Computed values

Calculations on orthorhombic lanthanum indate (100)/monoclinic bismuth scandate (010) with r2SCAN+rVV10 yield an interface dipole of 0.28 eV. Calculations on KRhF6 (space group R-3) with r2SCAN shifted to the HSE06 gap yield a direct absorption at 589 nm of 17 per μm. With r2SCAN with HSE06 band edges, we obtain for GaNbO4 (space group C2/m) (remark: only lower bounds) a p type limit above valence band of 2.33 eV and a n type limit below conduction band of 0.16 eV. With r2SCAN+rVV10 with HSE06 band edges, we obtain for ML bismuth oxybromide in contact with iridium(111) (remark: this method failed a lab check: a barrier's change between two contacts, against spectra) an electron barrier of -0.057 eV.